DFT results

amorphous InGaZnO4, In atom (bonded to 5 O; 3.99 Å from the defect) at interstitial H (charge -1; as a hydroxyl; nearest metals Zn at 2.4 Å, Zn at 2.5 Å, Zn at 2.6 Å, In at 2.6 Å and Ga at 2.8 Å) | r²SCAN (remark: such values missed their lab check, which had only other elements; a learned potential made the glass; it may ionize in a larger cell; metals trap two of the electrons, and in HSE06 such forms are almost never as stable as charge +1) | quadrupole coupling C_Q of ¹¹⁵In: 109 MHz | field-gradient asymmetry η: 0.31